First-principles data

A Gd-on-Zn substitution (GdZn) in cubic S₃SeZn₄ (space group P4̄3m) (atomically ordered alloy) was studied in r2SCAN meta-GGA, where its Bader charge of the Gd atom (defect charge +1) equals 1.90 e and its Bader charge of the Gd atom (defect charge -1) equals 1.78 e.